Relaxed structures from a DFT study of these cases, among others:
- the reaction 1/2 H2(g) → H(surface) on monolayer MoS2, after adsorbing 1.4 H per nm²
- the reaction H(g) → H(surface) on monolayer MoS2, after adsorbing 1.4 H per nm²
- the removal of one surface atom as H2S(g) on monolayer MoS2, after adsorbing 1.4 H per nm²
- the removal of one surface atom as S(g) on monolayer MoS2
- the reaction 1/2 H2(g) → H(surface) on monolayer MoS2, after adsorbing 2.9 H per nm²
- the reaction H(g) → H(surface) on monolayer MoS2, after adsorbing 2.9 H per nm²
- the removal of one surface atom as SH(g) on monolayer MoS2, after adsorbing 2.9 H per nm²
- the removal of one surface atom as H2S(g) on monolayer MoS2, after adsorbing 2.9 H per nm²

They can include metastable forms and reference structures, such as a clean host or a free molecule. Learned potentials proposed many of the starting structures, and made any amorphous part.

The surface at one coverage (H2Mo16S32), relaxed in r2SCAN+rVV10 with the first 16 atoms held:
50
Lattice="12.6927 0 0 -6.3464 10.9922 0 0 0 23" pbc="T T F"
S 1.587 0.916 2
S 4.761 0.918 2.008
S 7.933 0.918 2.01
S 11.105 0.917 2.008
S -0.001 3.667 2.007
S 3.173 3.667 2.008
S 6.347 3.666 2.01
S 9.519 3.666 2.01
S -1.586 6.415 2.01
S 1.587 6.414 2.009
S 4.76 6.414 2.01
S 7.933 6.414 2.01
S -3.172 9.161 2.008
S 0.001 9.162 2.009
S 3.172 9.161 2.009
S 6.346 9.16 2.008
Mo 7.933 4.57 3.519
Mo 0.006 1.83 3.559
Mo 3.168 1.83 3.559
Mo 6.332 1.844 3.574
Mo 9.535 1.845 3.575
Mo -1.575 4.571 3.579
Mo 1.587 4.583 3.561
Mo 4.748 4.571 3.578
Mo -3.163 7.333 3.561
Mo 0.003 7.327 3.565
Mo 3.17 7.326 3.566
Mo 6.336 7.333 3.561
Mo -4.76 10.075 3.562
Mo -1.592 10.072 3.561
Mo 1.587 10.076 3.564
Mo 4.765 10.071 3.56
S 1.587 0.913 5.117
S 4.747 0.905 5.114
S 7.933 0.906 5.124
S 11.12 0.904 5.114
S 0.015 3.659 5.119
S 3.159 3.659 5.119
S -1.584 6.422 5.121
S 1.587 6.412 5.123
S 4.758 6.422 5.121
S 7.934 6.402 5.08
S -3.177 9.159 5.121
S -0.001 9.161 5.116
S 3.174 9.161 5.116
S 6.351 9.159 5.121
S 6.247 3.607 5.214
S 9.624 3.605 5.221
H 5.445 3.192 6.282
H 10.438 3.181 6.277

The surface at one coverage (H2Mo16S32), relaxed in r2SCAN+rVV10 with the first 16 atoms held:
50
Lattice="12.6927 0 0 -6.3464 10.9922 0 0 0 23" pbc="T T F"
S 1.587 0.916 2
S 4.761 0.918 2.008
S 7.933 0.918 2.01
S 11.105 0.917 2.008
S -0.001 3.667 2.007
S 3.173 3.667 2.008
S 6.347 3.666 2.01
S 9.519 3.666 2.01
S -1.586 6.415 2.01
S 1.587 6.414 2.009
S 4.76 6.414 2.01
S 7.933 6.414 2.01
S -3.172 9.161 2.008
S 0.001 9.162 2.009
S 3.172 9.161 2.009
S 6.346 9.16 2.008
Mo -3.205 7.317 3.534
Mo 0.033 7.318 3.532
Mo 0.005 1.831 3.559
Mo 3.174 1.832 3.56
Mo 6.345 1.833 3.565
Mo 9.515 1.832 3.564
Mo -1.587 4.577 3.601
Mo 1.587 4.582 3.564
Mo 4.76 4.582 3.565
Mo 7.932 4.583 3.566
Mo 3.173 7.328 3.569
Mo 6.347 7.328 3.569
Mo -4.76 10.078 3.559
Mo -1.586 10.074 3.566
Mo 1.587 10.077 3.563
Mo 4.76 10.076 3.563
S 1.59 0.913 5.115
S 4.758 0.915 5.118
S 7.929 0.914 5.12
S 11.108 0.915 5.115
S 0.012 3.644 5.123
S 9.508 3.645 5.126
S 3.174 3.664 5.118
S 6.345 3.666 5.121
S 1.575 6.412 5.118
S 4.76 6.412 5.12
S 7.944 6.413 5.119
S -3.181 9.148 5.108
S 0.007 9.146 5.11
S 3.173 9.164 5.119
S 6.348 9.165 5.117
S -1.587 6.351 5.261
H -2.561 6.16 6.236
H -0.612 6.174 6.238

The surface at one coverage (H4Mo16S32), relaxed in r2SCAN+rVV10 with the first 16 atoms held:
52
Lattice="12.6927 0 0 -6.3464 10.9922 0 0 0 23" pbc="T T F"
S 1.587 0.916 2
S 4.761 0.918 2.008
S 7.933 0.918 2.01
S 11.105 0.917 2.008
S -0.001 3.667 2.007
S 3.173 3.667 2.008
S 6.347 3.666 2.01
S 9.519 3.666 2.01
S -1.586 6.415 2.01
S 1.587 6.414 2.009
S 4.76 6.414 2.01
S 7.933 6.414 2.01
S -3.172 9.161 2.008
S 0.001 9.162 2.009
S 3.172 9.161 2.009
S 6.346 9.16 2.008
Mo 9.65 1.898 3.501
Mo -0.032 1.806 3.582
Mo 3.178 1.814 3.579
Mo 6.276 1.753 3.647
H 1.606 2.738 3.605
Mo -1.608 4.595 3.568
Mo 1.579 4.607 3.577
Mo 4.758 4.588 3.566
Mo 7.981 4.607 3.58
Mo -3.181 7.328 3.563
Mo -0.008 7.318 3.562
Mo 3.167 7.316 3.567
Mo 6.348 7.329 3.564
Mo -4.768 10.061 3.562
Mo -1.61 10.069 3.572
Mo 1.495 10.06 3.645
Mo 4.802 10.11 3.582
H 9.311 0.047 3.827
H 7.848 2.536 3.81
S -0.025 3.689 5.142
S 3.196 3.686 5.146
S -1.6 6.413 5.123
S 1.581 6.419 5.129
S 4.761 6.415 5.117
S 7.934 6.423 5.129
S -3.192 9.146 5.124
S -0.067 9.095 5.146
S 6.352 9.152 5.126
S 1.572 0.872 5.15
S 4.674 0.883 5.168
S 11.117 0.934 5.182
S 6.32 3.69 5.15
S 9.544 3.675 5.161
S 3.179 9.119 5.15
S 7.689 0.772 5.475
H 6.744 0.223 6.309

The surface at one coverage (H4Mo16S32), relaxed in r2SCAN+rVV10 with the first 16 atoms held:
52
Lattice="12.6927 0 0 -6.3464 10.9922 0 0 0 23" pbc="T T F"
S 1.587 0.916 2
S 4.761 0.918 2.008
S 7.933 0.918 2.01
S 11.105 0.917 2.008
S -0.001 3.667 2.007
S 3.173 3.667 2.008
S 6.347 3.666 2.01
S 9.519 3.666 2.01
S -1.586 6.415 2.01
S 1.587 6.414 2.009
S 4.76 6.414 2.01
S 7.933 6.414 2.01
S -3.172 9.161 2.008
S 0.001 9.162 2.009
S 3.172 9.161 2.009
S 6.346 9.16 2.008
Mo 0.004 1.833 3.559
Mo 3.174 1.845 3.563
Mo 6.337 1.799 3.565
Mo 9.519 1.837 3.566
Mo -1.583 4.584 3.564
Mo 1.585 4.582 3.566
Mo 4.727 4.598 3.569
Mo 7.962 4.606 3.563
Mo -3.174 7.334 3.565
Mo 0.01 7.324 3.564
Mo 3.172 7.33 3.568
Mo 6.337 7.322 3.567
Mo -4.761 10.079 3.558
Mo -1.591 10.077 3.564
Mo 1.586 10.072 3.565
Mo 4.761 10.075 3.563
H -4.002 8.692 4.543
H -2.345 8.684 4.542
H -3.18 10.114 4.542
S 6.348 3.67 5.02
S 1.588 0.904 5.125
S 4.746 0.888 5.132
S 7.938 0.906 5.12
S 11.111 0.917 5.116
S 0.001 3.664 5.118
S 3.155 3.664 5.124
S 9.534 3.669 5.122
S -1.592 6.424 5.129
S 1.584 6.414 5.124
S 4.753 6.427 5.129
S 7.952 6.437 5.134
S -0.012 9.161 5.129
S 3.175 9.161 5.12
S 6.36 9.168 5.128
S 6.262 3.704 7.082
H 6.97 2.555 7.175

The surface at one coverage (H8Mo16S32, net moment 2 μB), relaxed in r2SCAN+rVV10 with the first 16 atoms held:
56
Lattice="12.6927 0 0 -6.3464 10.9922 0 0 0 23" pbc="T T F"
S 1.587 0.916 2
S 4.761 0.918 2.008
S 7.933 0.918 2.01
S 11.105 0.917 2.008
S -0.001 3.667 2.007
S 3.173 3.667 2.008
S 6.347 3.666 2.01
S 9.519 3.666 2.01
S -1.586 6.415 2.01
S 1.587 6.414 2.009
S 4.76 6.414 2.01
S 7.933 6.414 2.01
S -3.172 9.161 2.008
S 0.001 9.162 2.009
S 3.172 9.161 2.009
S 6.346 9.16 2.008
Mo 6.346 1.811 3.38
Mo 0.001 1.831 3.553
Mo 3.149 1.775 3.632
Mo 9.543 1.776 3.636
Mo -1.578 4.577 3.571
Mo 1.578 4.577 3.57
Mo 4.792 4.636 3.623
Mo 7.901 4.636 3.625
Mo 0.001 7.241 3.615
Mo -3.183 7.313 3.583
Mo 3.183 7.312 3.583
Mo 6.346 7.339 3.571
H -1.577 8.271 3.622
H 1.577 8.269 3.622
Mo -4.777 10.079 3.566
Mo 4.777 10.078 3.568
Mo -1.662 10.194 3.67
Mo 1.663 10.195 3.671
H 4.71 2.762 3.804
H 7.981 2.762 3.808
H 6.347 0.016 3.915
S 1.526 0.902 5.136
S 11.169 0.902 5.137
S 0 3.652 5.116
S 6.347 9.165 5.128
S 3.117 3.693 5.172
S 9.576 3.695 5.174
S -1.611 6.358 5.181
S 1.611 6.357 5.181
S 4.761 6.456 5.151
S 7.932 6.456 5.152
S -3.252 9.14 5.171
S 3.252 9.139 5.173
S 0 9.115 5.255
S 6.346 3.836 5.383
S 4.568 0.863 5.478
S 8.126 0.862 5.481
H 6.346 4.881 6.289
H 3.631 0.354 6.351
H 9.063 0.353 6.354

The surface at one coverage (H8Mo16S32), relaxed in r2SCAN+rVV10 with the first 16 atoms held:
56
Lattice="12.6927 0 0 -6.3464 10.9922 0 0 0 23" pbc="T T F"
S 1.587 0.916 2
S 4.761 0.918 2.008
S 7.933 0.918 2.01
S 11.105 0.917 2.008
S -0.001 3.667 2.007
S 3.173 3.667 2.008
S 6.347 3.666 2.01
S 9.519 3.666 2.01
S -1.586 6.415 2.01
S 1.587 6.414 2.009
S 4.76 6.414 2.01
S 7.933 6.414 2.01
S -3.172 9.161 2.008
S 0.001 9.162 2.009
S 3.172 9.161 2.009
S 6.346 9.16 2.008
Mo 3.169 1.779 3.519
Mo 7.89 4.582 3.548
Mo 0.029 7.311 3.545
Mo 6.357 7.355 3.534
Mo -4.765 10.09 3.52
Mo 0.002 1.827 3.563
Mo 9.508 1.842 3.567
Mo 6.33 1.861 3.55
Mo -1.581 4.567 3.561
Mo 1.595 4.57 3.565
Mo 4.769 4.574 3.563
Mo 3.185 7.328 3.567
Mo -1.653 10.112 3.649
Mo 1.59 10.082 3.56
Mo 4.748 10.089 3.563
Mo -3.172 7.363 3.69
H -4.71 8.183 4.033
H -3.197 9.405 4.428
H 4.871 1.347 4.506
H 7.517 6.044 4.532
S 1.608 0.882 5.12
S 7.893 0.915 5.113
S 11.096 0.93 5.122
S 0.01 3.65 5.119
S 3.188 3.594 5.102
S 6.346 3.673 5.085
S 9.499 3.707 5.109
S -1.477 6.369 5.09
S 1.616 6.397 5.122
S 4.809 6.427 5.113
S 0.034 9.113 5.078
S 3.172 9.163 5.118
S 6.318 9.2 5.144
S -3.65 7.44 6.237
S -1.951 10.588 6.336
H 7.814 7.999 6.353
H 3.212 0.225 6.559
H -2.508 9.338 6.581
S 6.441 3.758 7.194
H 7.287 4.812 7.161

The surface at one coverage (H12Mo16S32), relaxed in r2SCAN+rVV10 with the first 16 atoms held:
60
Lattice="12.6927 0 0 -6.3464 10.9922 0 0 0 23" pbc="T T F"
S 1.587 0.916 2
S 4.761 0.918 2.008
S 7.933 0.918 2.01
S 11.105 0.917 2.008
S -0.001 3.667 2.007
S 3.173 3.667 2.008
S 6.347 3.666 2.01
S 9.519 3.666 2.01
S -1.586 6.415 2.01
S 1.587 6.414 2.009
S 4.76 6.414 2.01
S 7.933 6.414 2.01
S -3.172 9.161 2.008
S 0.001 9.162 2.009
S 3.172 9.161 2.009
S 6.346 9.16 2.008
Mo 3.145 1.758 3.508
Mo 9.539 1.815 3.538
Mo -1.556 4.563 3.54
Mo 4.803 4.647 3.526
Mo 0.02 7.303 3.544
Mo 6.276 7.275 3.523
Mo 1.602 10.064 3.538
Mo -4.734 10.155 3.525
Mo 0.013 1.823 3.566
Mo 1.597 4.577 3.551
Mo 3.173 7.33 3.57
Mo 4.75 10.082 3.552
Mo 6.255 1.877 3.65
Mo 7.886 4.61 3.708
Mo -3.177 7.324 3.65
Mo -1.664 10.149 3.682
H -4.724 8.213 3.879
H 6.463 5.524 4.177
H 4.623 0.988 4.381
H 6.396 3.606 4.371
H 8.363 6.268 4.475
H -3.271 9.877 4.525
S 7.968 0.889 5.061
S 11.117 0.905 5.115
S 3.224 3.628 5.056
S 9.61 3.594 5.084
S 0.031 3.653 5.114
S -1.504 6.346 5.088
S 1.601 6.391 5.121
S 0.061 9.105 5.058
S 3.178 9.166 5.117
S 6.317 9.17 5.102
S 1.605 0.909 5.161
S 4.72 6.429 5.191
S -3.788 7.93 6.155
S 5.605 2.326 6.279
S 7.617 4.953 6.321
S -1.85 10.492 6.313
H 6.457 3.48 6.436
H -2.825 9.052 6.407
H 3.388 0.255 6.508
H 6.557 5.782 6.472
H -3.098 7.041 6.888
H 6.477 1.562 6.962

The surface at one coverage (H12Mo16S32), relaxed in r2SCAN+rVV10 with the first 16 atoms held:
60
Lattice="12.6927 0 0 -6.3464 10.9922 0 0 0 23" pbc="T T F"
S 1.587 0.916 2
S 4.761 0.918 2.008
S 7.933 0.918 2.01
S 11.105 0.917 2.008
S -0.001 3.667 2.007
S 3.173 3.667 2.008
S 6.347 3.666 2.01
S 9.519 3.666 2.01
S -1.586 6.415 2.01
S 1.587 6.414 2.009
S 4.76 6.414 2.01
S 7.933 6.414 2.01
S -3.172 9.161 2.008
S 0.001 9.162 2.009
S 3.172 9.161 2.009
S 6.346 9.16 2.008
Mo 3.156 1.819 3.535
Mo 9.519 1.889 3.524
Mo 1.569 4.563 3.535
Mo 7.936 4.573 3.509
Mo -0.036 7.319 3.542
Mo 6.346 7.322 3.516
Mo -1.611 10.05 3.544
Mo 4.816 10.057 3.52
Mo 0.007 1.835 3.552
Mo -1.593 4.575 3.564
Mo -3.185 7.322 3.561
Mo -4.763 10.074 3.558
Mo 6.422 1.877 3.678
Mo 4.851 4.634 3.661
Mo 3.246 7.397 3.708
Mo 1.528 10.035 3.65
H 3.121 10.899 3.875
H 6.496 3.786 4.391
H 4.871 6.492 4.394
H 8.047 1.591 4.51
H 2.365 8.817 4.553
H 4.05 8.854 4.563
S 1.579 0.912 5.112
S 4.692 0.858 5.06
S 11.14 0.934 5.122
S 3.133 3.634 5.058
S -0.006 3.655 5.115
S 9.493 3.666 5.13
S -1.61 6.399 5.117
S 1.519 6.354 5.069
S 7.899 6.383 5.109
S -3.199 9.145 5.118
S -0.118 9.093 5.113
S 6.353 9.139 5.119
S 2.252 10.639 6.193
S 6.639 2.22 6.278
S 5.484 5.029 6.284
H 7.672 0.789 6.402
S 3.538 7.66 6.365
H 7.741 2.992 6.456
H 4.602 6.174 6.451
H 4.659 8.395 6.568
H 1.474 9.815 6.917
H 4.633 4.239 6.964

The surface at one coverage (H16Mo16S32), relaxed in r2SCAN+rVV10 with the first 16 atoms held:
64
Lattice="12.6927 0 0 -6.3464 10.9922 0 0 0 23" pbc="T T F"
S 1.587 0.916 2
S 4.761 0.918 2.008
S 7.933 0.918 2.01
S 11.105 0.917 2.008
S -0.001 3.667 2.007
S 3.173 3.667 2.008
S 6.347 3.666 2.01
S 9.519 3.666 2.01
S -1.586 6.415 2.01
S 1.587 6.414 2.009
S 4.76 6.414 2.01
S 7.933 6.414 2.01
S -3.172 9.161 2.008
S 0.001 9.162 2.009
S 3.172 9.161 2.009
S 6.346 9.16 2.008
Mo -0.024 1.817 3.549
Mo 9.561 1.839 3.527
Mo -1.603 4.588 3.544
Mo 7.967 4.62 3.517
Mo -0.037 7.318 3.538
Mo 6.399 7.353 3.51
Mo -4.767 10.062 3.542
Mo -1.627 10.058 3.536
Mo 4.782 10.06 3.515
Mo 3.127 1.821 3.607
Mo 1.554 4.546 3.61
Mo 4.927 4.658 3.637
Mo -3.185 7.319 3.559
Mo 6.296 1.791 3.668
Mo 3.128 7.388 3.687
Mo 1.654 10.118 3.698
H 7.854 2.668 3.982
H 3.296 5.478 3.999
H 4.713 8.124 3.987
H 4.779 2.881 4.073
H 3.13 9.11 4.396
H 7.143 0.514 4.51
H 8.773 0.626 4.534
H 6.518 4.277 4.501
H 5.405 6.167 4.477
S 1.52 0.843 5.098
S 11.092 0.884 5.105
S -0.1 3.649 5.099
S 9.545 3.684 5.134
S -1.617 6.408 5.112
S 1.408 6.4 5.142
S 7.919 6.411 5.124
S -3.198 9.136 5.109
S -0.08 9.121 5.079
S 6.378 9.17 5.137
S 4.623 0.778 5.154
S 2.767 3.445 5.448
H 1.786 2.914 6.247
S 5.074 4.667 6.24
S 6.765 2.138 6.255
S 3.625 7.556 6.252
H 7.898 2.871 6.36
H 4.293 5.926 6.369
H 4.886 8.035 6.361
S 2.088 10.259 6.416
H 7.705 0.531 6.483
H 6.228 5.35 6.457
H 3.276 10.873 6.636
